We ran PBEsol on Si: the Si(001) surface with 1 Cl, 1 P, 1 Si and 2 H added, structure 07f370 and found that its energy relative to the starting structure is 0.52 eV.